Computed values

PbSnSSe in Pmm2 by PBE → computed energy gap between occupied and unoccupied states 0.000 eV
bismuth monotelluride in P3̄m1 by r2SCAN → computed energy gap between occupied and unoccupied states 0.135 eV
MoSeTe in P6̄m2, Moᵢ[0], under -0.75% of biaxial strain in the (0001) plane, 24-atom cell by LDA → computed energy gap between occupied and unoccupied states 0.000 eV
HfSnPtSe₆ in P3m1, V_Sn[0], 36-atom cell by r2SCAN+D3(BJ) → computed energy gap between occupied and unoccupied states 0.000 eV
ordered Si₀.₅Ge₀.₅ in Pm, V_Si[0] (site 2 of 4), 32-atom cell by PBE → computed energy gap between occupied and unoccupied states 0.000 eV
Hf₂ZrS₃Se₃ in P3m1, Br_S (site 3 of 3), 1 in 12 by LDA → computed energy gap between occupied and unoccupied states 0.000 eV
Li2GaAlGe2 in R3m, neutral Al-on-Ga antisite, 24-atom cell by optB88-vdW → computed energy gap between occupied and unoccupied states 0.061 eV
ordered In₀.₇₅Ga₀.₂₅Te in P3m1, Pb_In (site 2 of 3), 1 in 12 by PBE0 (remark: doubtful: the step to a band edge, which was taken from another method's bands, may not hold here) → computed energy gap between occupied and unoccupied states 0.000 eV
InAl2P3 in P3m1, neutral Al-on-P antisite (next to 1 Al and 3 In), 24-atom cell by PBEsol+D3(BJ) → computed energy gap between occupied and unoccupied states 0.000 eV
beta-indium(II) selenide in P6₃/mmc, V_Se[0], 32-atom cell by HSE06@PBE → computed energy gap between occupied and unoccupied states 0.769 eV
Ge3Si5 in Cmm2, neutral Si vacancy (site 3 of 3), 32-atom cell by WC → computed energy gap between occupied and unoccupied states 0.000 eV
ZrSnS₂Se₂ in P3m1, In_Sn, 1 in 4 by HSE06 → computed energy gap between occupied and unoccupied states 0.000 eV
Sn₃PbTe₄ in Pm3̄m, V_Te[0] (next to 2 Pb and 4 Sn), 32-atom cell by PBEsol → computed energy gap between occupied and unoccupied states 0.000 eV
TlAlPAs in P3m1, neutral Tl vacancy, 36-atom cell by HSE06 (remark: doubtful: the step to a band edge, which was taken from another method's bands, may not hold here) → computed energy gap between occupied and unoccupied states 0.000 eV
Li₂TaPO₆ in R3, Ru_P, 1 in 4 by HSE06@PBE → computed energy gap between occupied and unoccupied states 2.395 eV
FeCoF4 in Cmmm, neutral F vacancy (next to 2 Co and 1 Fe), 24-atom cell by PBE (remark: doubtful: the moment doesn't fit the electron count, so bands are partly filled on this k-mesh) → computed energy gap between occupied and unoccupied states 0.000 eV
spinel trihafnium tetranitride, V_N[0], 28-atom cell by PBE → computed energy gap between occupied and unoccupied states 0.000 eV
tripotassium arsenide in P6₃/mmc by optB86b-vdW → computed energy gap between occupied and unoccupied states 0.145 eV
hafnium(IV) silicate in Cmmm, P_O (next to 1 Si), 12.5% P by HSE06+D3(BJ)-ATM → computed energy gap between occupied and unoccupied states 0.755 eV, net spin magnetic moment per cell 1 μ_B, largest local spin magnetic moment μ_spin 0.353 μ_B
rock-salt ScP in Fm-3m, Y substituting for Sc, 1 in 16 by r2SCAN → computed energy gap between occupied and unoccupied states 0.000 eV
PbSnSe₂ in R3̄m, In_Pb, 1 in 7 by LDA → computed energy gap between occupied and unoccupied states 0.000 eV
iron diarsenide in Pnnm, Pb_As, 1 in 16 by r2SCAN → computed energy gap between occupied and unoccupied states 0.000 eV
zinc-blende GaSb in F-43m, Sn substituting for Sb, 1 in 16 by PBEsol → computed energy gap between occupied and unoccupied states 0.000 eV
PbSi2C3 in P63mc, neutral C vacancy (next to 4 Si), 36-atom cell by PBEsol → computed energy gap between occupied and unoccupied states 0.000 eV